Computed values

* Li2MnSiS4 (space group #33): r²SCAN mean atoms-in-molecules (AIM) charge on Li 0.89 e, mean atoms-in-molecules (AIM) charge on Mn 1.24 e, mean atoms-in-molecules (AIM) charge on Si 2.71 e, mean atoms-in-molecules (AIM) charge on S -1.43 e
* Nd3Ir (space group #62): r²SCAN mean atoms-in-molecules (AIM) charge on Nd 0.81 e, mean atoms-in-molecules (AIM) charge on Ir -2.42 e
* SrAc2H4S2 (space group #139): r²SCAN mean atoms-in-molecules (AIM) charge on Sr 1.53 e, mean atoms-in-molecules (AIM) charge on Ac 2.05 e, mean atoms-in-molecules (AIM) charge on H -0.72 e, mean atoms-in-molecules (AIM) charge on S -1.38 e
* Ca2FePdO6 (space group #14): r²SCAN+U mean atoms-in-molecules (AIM) charge on Ca 1.61 e, mean atoms-in-molecules (AIM) charge on Fe 1.94 e, mean atoms-in-molecules (AIM) charge on Pd 1.50 e, mean atoms-in-molecules (AIM) charge on O -1.11 e
* Cr5Ir (space group #123): r²SCAN mean atoms-in-molecules (AIM) charge on Cr 0.24 e, mean atoms-in-molecules (AIM) charge on Ir -1.22 e
* C11H19ClN2Pd (space group #2): r²SCAN+rVV10 mean atoms-in-molecules (AIM) charge on N -1.17 e, mean atoms-in-molecules (AIM) charge on H 0.05 e, mean atoms-in-molecules (AIM) charge on Pd 0.57 e, mean atoms-in-molecules (AIM) charge on C 0.12 e, mean atoms-in-molecules (AIM) charge on Cl -0.62 e
* Cs2UI6 (space group Fm-3m): r²SCAN+U mean atoms-in-molecules (AIM) charge on Cs 0.87 e, mean atoms-in-molecules (AIM) charge on U 2.03 e, mean atoms-in-molecules (AIM) charge on I -0.63 e
* Sr2Pd4CuSn3 (space group #115): r²SCAN mean atoms-in-molecules (AIM) charge on Sr 1.43 e, mean atoms-in-molecules (AIM) charge on Pd -0.83 e, mean atoms-in-molecules (AIM) charge on Cu -0.04 e, mean atoms-in-molecules (AIM) charge on Sn 0.17 e
* Ag7Zn4Al (space group #12): r²SCAN mean atoms-in-molecules (AIM) charge on Ag -0.32 e, mean atoms-in-molecules (AIM) charge on Zn 0.26 e, mean atoms-in-molecules (AIM) charge on Al 1.16 e
* CsVMo2O8 (space group #164): r²SCAN+U mean atoms-in-molecules (AIM) charge on Cs 0.91 e, mean atoms-in-molecules (AIM) charge on V 2.10 e, mean atoms-in-molecules (AIM) charge on Mo 2.76 e, mean atoms-in-molecules (AIM) charge on O -1.07 e
* Nb2Te (space group #12): r²SCAN mean atoms-in-molecules (AIM) charge on Nb 0.43 e, mean atoms-in-molecules (AIM) charge on Te -0.86 e
* ScMg2Zn3 (space group #164): r²SCAN mean atoms-in-molecules (AIM) charge on Sc 1.40 e, mean atoms-in-molecules (AIM) charge on Mg 1.54 e, mean atoms-in-molecules (AIM) charge on Zn -1.49 e
* C8H12NNaO10 (space group #2): r²SCAN+rVV10 mean atoms-in-molecules (AIM) charge on Na 0.90 e, mean atoms-in-molecules (AIM) charge on C 0.47 e, mean atoms-in-molecules (AIM) charge on O -1.11 e, mean atoms-in-molecules (AIM) charge on N 0.36 e, mean atoms-in-molecules (AIM) charge on H 0.50 e
* Sc2RhIr (space group #123): r²SCAN mean atoms-in-molecules (AIM) charge on Sc 1.61 e, mean atoms-in-molecules (AIM) charge on Rh -1.39 e, mean atoms-in-molecules (AIM) charge on Ir -1.83 e
* Cs3NpF7 (space group Cm): r²SCAN+U mean atoms-in-molecules (AIM) charge on Cs 0.93 e, mean atoms-in-molecules (AIM) charge on Np 2.81 e, mean atoms-in-molecules (AIM) charge on F -0.80 e
* Mg5InGa (space group #123): r²SCAN mean atoms-in-molecules (AIM) charge on Mg 1.11 e, mean atoms-in-molecules (AIM) charge on In -2.46 e, mean atoms-in-molecules (AIM) charge on Ga -3.10 e